DFT results

Within r2SCAN+rVV10, the cubic PbS(100)/cubic CaSe(100) interface is found to have an ideal work of separation (W_sep) of 0.949 J/m², a shortest film–substrate distance of 2.85 Å and an interface dipole Δ of 0.294 eV.
Cmcm ScSi(001) on I4/mcm Mo5Si3(100) was studied in r2SCAN+rVV10, where its ideal work of separation (W_sep) equals 3.17 J/m², its shortest film–substrate distance equals 2.36 Å and its contact potential difference Φ(film) − Φ(substrate) equals -0.707 eV.
Within r2SCAN+rVV10, Zn(0001) on a tetragonal zirconia-type HfO2(101) substrate is found to have an interfacial separation of 2.39 Å.
a-Sc2Sn2O7/4H-SiC was studied in r2SCAN with hybrid band edges (remark: a learned potential made the glass; this method failed a lab check: barrier for electrons), where its conduction band offset (CBO, the insulator relative to the semiconductor) equals -1.06 eV.
Within HSE06 + spin-orbit coupling, an AlGaP (Al content 68.75%)/GaP heterostructure, (110) orientation, at the in-plane lattice constant of GaP is found to have a conduction band offset E_c(second layer) − E_c(first layer) of 0.419 eV, a valence band offset E_v(first layer) − E_v(second layer) of -0.395 eV, a calculated bandgap of the first layer of 2.19 eV and a calculated bandgap of the second layer of 2.22 eV.
a film of fcc Ag(111) on tetragonal Cu2ZnGeS4(103) was studied in r2SCAN+rVV10 with HSE06 band edges (remark: this method failed a lab check: a barrier's change between two metals on one substrate), where its electron Schottky barrier equals 0.896 eV and its hole Schottky barrier equals 0.765 eV.
Within r2SCAN+rVV10 with HSE06 band edges, Immm CsO(011) on Pnma MoO3(100) is found to have a valence band offset E_v(film) − E_v(substrate) of 2.27 eV and a conduction band offset E_c(film) − E_c(substrate) of 2.30 eV.
Cu(001) on PbWO4(001) (scheelite structure) was studied in r2SCAN+rVV10, where its interfacial separation equals 1.65 Å.
Within r2SCAN, the (103) surface of MnFeGa (Pnma) is found to have a workfunction of 4.36 eV.
the CsCl-type ThTe(110)/hexagonal LiO(11-20) interface was studied in r2SCAN+rVV10, where its shortest film–substrate distance equals 2.10 Å and its interface dipole Δ equals 0.297 eV.
Within HSE06 + spin-orbit coupling, In0.1875Al0.0625Ga0.75As/In0.25Ga0.75As on GaAs(001) is found to have a conduction band offset E_c(second layer) − E_c(first layer) of -0.109 eV, a valence band offset E_v(first layer) − E_v(second layer) of -0.0629 eV, a calculated bandgap of the first layer of 1.12 eV and a calculated bandgap of the second layer of 0.950 eV.
Within r2SCAN, ZrRh2Si (Cmcm) is found to have a crystal density of 8.80 g/cm^3, a decomposition energy (negative if stable) of 22 meV atom⁻¹, a crystal binding energy relative to isolated atoms of 6.34 eV atom⁻¹ and a Fermi-level density of states of 0.52 per eV per atom.